1. CoAl (Pm-3m), free-standing 1.87 nm thick (111) film, 23 atomic layers, both faces Al-terminated: r2SCAN on rescaled PBEsol geometries (remark: this method missed its lab check on elements' work functions) work function 4.72 eV
2. Ti adatom on a free-standing graphene sheet with a C monovacancy edged by 3 N dopants, one on each rim site, adatom binding site, substrate supercell of 71 atoms: r2SCAN+rVV10 work function (on the atom's side) 2.90 eV
3. pseudomorphic Fe/TiC(100) with a clean substrate surface, 3 atomic layers: r2SCAN+rVV10 work function 3.93 eV, shortest distance from the first layer to substrate C 1.91 Å, Bader charge per atom of the first layer 0.16 e, magnitude of the top layer's Hirshfeld spin moment per atom 3.17 μB, top layer's d-band centre relative to the Fermi level -1.44 eV
4. bare Cu(111) surface, full inhibitor layer of methanethiol (bound by MeSH → CH3S* + ½ H2), 1.48 nm² surface unit cell, packing density 6.1 molecules/nm²: r2SCAN+rVV10 work function 3.33 eV
5. nickel film strained to the in-plane lattice constant of bare, titanium-terminated TiN(111), coverage of 1 monolayer: r2SCAN+rVV10 (remark: the slab's magnetism may be an artefact) work function 3.96 eV, shortest distance from the first layer to substrate Ti 2.48 Å, Bader charge per atom of the first layer -0.65 e, magnitude of the top layer's Hirshfeld spin moment per atom 0.50 μB, top layer's d-band centre relative to the Fermi level -1.50 eV
6. adsorbed NH3 on the (0001) surface of cobalt, A = 0.85 nm²: rev-vdW-DF2 work function (1.2 per nm²) 4.18 eV, mean Bader charge per adsorbate (1.2 per nm²) 0.10 e, work function (2.4 per nm²) 3.43 eV, mean Bader charge per adsorbate (2.4 per nm²) 0.07 e, work function (3.5 per nm²) 2.92 eV, mean Bader charge per adsorbate (3.5 per nm²) 0.04 e
7. metallic rhodium (No. 225), freestanding 1.1-nm-thick (111)-oriented thin film, slab of 5 atomic layers, ordered O adlayer (8 atoms/nm²) on the top surface: PBEsol on rescaled r2SCAN geometries (remark: this method missed its lab check on elements' work functions) work function (mean of the top and bottom faces) 5.66 eV
8. IrAl (Pm-3m), free-standing 0.64 nm thick (110) film, 3 atomic layers: RPBE on rescaled r2SCAN geometries (remark: this method missed its lab check on elements' work functions) work function 4.89 eV
9. RuSi (Pm-3m), free-standing 0.81 nm diameter [100] nanowire, 12 atoms per repeat, as Ru6Si6: PBEsol on rescaled r2SCAN geometries (remark: this method missed its lab check on elements' work functions) work function 4.51 eV
10. O adlayer on δ-Ni2Si (100) with Ni termination, indexed with b < a < c, A = 1.05 nm²: rev-vdW-DF2 (remark: the surface itself rearranges; at best metastable in rev-vdW-DF2; may be far too high, as forms that rebuild the surface were set aside) work function (11.5 per nm²) 6.88 eV, mean Bader charge per adsorbate (11.5 per nm²) -1.38 e, work function (15.3 per nm²) 7.12 eV, mean Bader charge per adsorbate (15.3 per nm²) -1.33 e
11. Al(110) + 8.9 F/nm² (adsorbed on the bare surface), cell area 0.90 nm²: rev-vdW-DF2//r2SCAN+rVV10 (remark: a rebuilt layer, which a real surface needn't reach; r2SCAN+rVV10 missed its lab check on level shifts) work function 5.60 eV, change in work function from the unmodified surface 1.34 eV
12. nickel monoaluminide (No. 221), freestanding 1.82-nm-thick (110)-oriented thin film, 9 monolayers: RPBE on rescaled r2SCAN geometries (remark: this method missed its lab check on elements' work functions) work function 4.64 eV
13. gold (No. 225), free-standing [111] NW (diameter 0.77 nm), 19 atoms per unit cell: r²SCAN (remark: this method missed its lab check on elements' work functions; partly reconstructed from the ideal cut) work function 5.02 eV
14. titanium trialuminide (No. 139), freestanding 0.64-nm-thick (001)-oriented thin film, D022 structure, 3 atomic layers, both faces Al-terminated: PBEsol on rescaled r2SCAN geometries (remark: this method missed its lab check on elements' work functions) work function 4.31 eV
15. Al3Sc (Pm-3m), free-standing 1.02 nm thick (100) film, 5 atomic layers, both faces Al-terminated, with 6 Cl atoms/nm² adsorbed in an ordered layer on the top face: RPBE on rescaled r2SCAN geometries (remark: this method missed its lab check on elements' work functions) work function (mean of the top and bottom faces) 4.16 eV
16. Nb adatom on free-standing graphene with a H-passivated six-atom pore (one ring missing), one H on each of the 6 rim atoms, adatom binding site, substrate supercell of 72 atoms: r2SCAN+rVV10 work function (on the atom's side) 3.66 eV
17. CH3-covered Sc/Si-terminated ScSi(010) (c < a < b setting), A = 1.16 nm²: rev-vdW-DF2 work function (0.9 per nm²) 3.07 eV, mean Bader charge per adsorbate (0.9 per nm²) -0.67 e, work function (3.4 per nm²) 3.40 eV, mean Bader charge per adsorbate (3.4 per nm²) -0.64 e, work function (5.2 per nm²) 3.87 eV, mean Bader charge per adsorbate (5.2 per nm²) -0.62 e
18. isolated Mn adatom on free-standing graphene containing a Stone-Wales defect, adatom binding site, substrate supercell of 72 atoms: r2SCAN+rVV10 work function (on the atom's side) 4.35 eV
19. pseudomorphic Ru/MgO(100) with a clean substrate surface, coverage of 1 monolayer: r2SCAN+rVV10 work function 4.89 eV, shortest distance from the first layer to substrate O 2.31 Å, Bader charge per atom of the first layer -0.10 e, magnitude of the top layer's Hirshfeld spin moment per atom 2.58 μB, top layer's d-band centre relative to the Fermi level -0.89 eV
20. an adlayer of CH3O on Ni(111), 0.85 nm² cell: rev-vdW-DF2 (remark: the surface itself rearranges; at best metastable in rev-vdW-DF2; a forced packing, past saturation) work function (11.8 per nm²) 4.03 eV, mean Bader charge per adsorbate (11.8 per nm²) -0.51 e
21. TiN(111), with a full layer of O in the places of the next N, after adsorbing 9.7 Cl per nm², cell area 0.93 nm²: r2SCAN+rVV10 (remark: a rebuilt layer, which a real surface needn't reach) work function 5.89 eV, change in work function from the unmodified surface 0.26 eV
22. N(CH3)2 adlayer on the Si-terminated TaSi2(10-12) surface, A = 1.53 nm²: rev-vdW-DF2 (remark: the surface itself rearranges) work function (4.6 per nm²) 3.34 eV, mean Bader charge per adsorbate (4.6 per nm²) -0.76 e, work function (5.2 per nm²) 3.21 eV, mean Bader charge per adsorbate (5.2 per nm²) -0.76 e, work function (5.9 per nm²) 3.02 eV, mean Bader charge per adsorbate (5.9 per nm²) -0.77 e
23. CHC-covered Si-terminated tetragonal MoSi2(112), A = 1.24 nm²: rev-vdW-DF2 (remark: the surface itself rearranges) work function (5.6 per nm²) 4.47 eV, mean Bader charge per adsorbate (5.6 per nm²) -2.27 e, work function (7.3 per nm²) 4.19 eV, mean Bader charge per adsorbate (7.3 per nm²) -2.36 e, work function (8.1 per nm²) 4.12 eV, mean Bader charge per adsorbate (8.1 per nm²) -2.42 e
24. tantalum metal (No. 229), freestanding 0.66-nm-thick (100)-oriented thin film, 4 monolayers: PBEsol on rescaled r2SCAN geometries (remark: this method missed its lab check on elements' work functions) work function 3.93 eV
25. adsorbed OH on the (111) surface of platinum, A = 1.29 nm²: rev-vdW-DF2 work function (11.7 per nm²) 6.17 eV, mean Bader charge per adsorbate (11.7 per nm²) -0.33 e, work function (14.8 per nm²) 6.38 eV, mean Bader charge per adsorbate (14.8 per nm²) -0.29 e, work function (16.3 per nm²) 6.36 eV, mean Bader charge per adsorbate (16.3 per nm²) -0.31 e
26. one Na atom on free-standing monolayer 1T-TiS2 with two S vacancies, one in each face and as close as they can be, where it lands, in a periodic sheet of 46 atoms: r2SCAN+rVV10 work function (on the atom's side) 5.50 eV
27. one Ir atom on free-standing pristine graphene, at 6% biaxial tension, where it lands, in a periodic sheet of 72 atoms: r2SCAN+rVV10 work function (on the atom's side) 4.49 eV
28. CH* on Hf/N-terminated HfN(100), A = 1.03 nm²: rev-vdW-DF2 (remark: the program warned about an electronic state) work function (1.0 per nm²) 3.01 eV, mean Bader charge per adsorbate (1.0 per nm²) -0.58 e, work function (5.8 per nm²) 3.51 eV, mean Bader charge per adsorbate (5.8 per nm²) -0.57 e, work function (7.8 per nm²) 3.76 eV, mean Bader charge per adsorbate (7.8 per nm²) -0.59 e
29. zirconium mononitride (No. 225), freestanding 0.66-nm-thick (111)-oriented thin film, 5 atomic layers, symmetric Zr termination: PBEsol on rescaled r2SCAN geometries (remark: this method missed its lab check on elements' work functions) work function 4.34 eV
30. adsorbed NO on the (110) surface of tungsten, A = 1.14 nm²: rev-vdW-DF2 (remark: at best metastable in rev-vdW-DF2) work function (17.6 per nm²) 6.82 eV, mean Bader charge per adsorbate (17.6 per nm²) -0.57 e
31. one Co atom on free-standing graphene with a six-atom hole (one ring) whose 6 rim atoms are replaced by N, where it lands, in a periodic sheet of 66 atoms: r2SCAN+rVV10 work function (on the atom's side) 4.01 eV
32. Si/Mo(111) adlayer system with atomic Si, A = 1.2 nm²: rev-vdW-DF2 work function (17.5 per nm²) 4.70 eV, mean Bader charge per adsorbate (17.5 per nm²) -0.12 e